1. CdSe, (110) slab, roughly 8 Å in thickness, outermost Se sites occupied by Te: HSEsol (remark: doubtful: this k-mesh is coarse for a metal) work function φ 4.86 eV